First-principles data

Within OFR2, AuMnTiHf in P4mm, tetragonal is found to have an E_form of -0.4 eV per atom.